| Compound | System | Method | Remark | Segregation energy from its most stable site in bulk RuAl (negative if bound) [eV] |
|---|---|---|---|---|
| interstitial O solute at the asymmetric Σ75 CSL boundary (3 -4 0)/(2 -11 10) (misorientation angle 52.2°) in CsCl-structure RuAl | site ranked 2 of 127 from the most stable by a learned potential, 0.75 solute atoms per nm² | PBEsol | not checked against measurements; it moved off that site as it relaxed | -1.89 |